First-principles data

| Compound | Case | Method | Remark | Initial-state Zn 1s binding-energy shift (relative to its element's mean in the defect-free film) [eV] | Initial-state Zn 1s binding-energy shift (relative to the same atom without the defect) [eV] |
|---|---|---|---|---|---|
| In-Zn-O in the amorphous phase (In:Zn at. ratio 1:1) | Zn atom (bonded to 4 O; to 5 O without the defect; 2.64 Å from the defect) at an O vacancy (charge 0; the missing O was bonded to 1 In and 3 Zn; nearest metals In at 1.7 Å, Zn at 1.7 Å, Zn at 1.7 Å, Zn at 2.6 Å and Zn at 3.3 Å) | DFT-r2SCAN | not checked against measurements; a learned potential made the glass; with the core hole its sign may differ | 0.43 | 0.21 |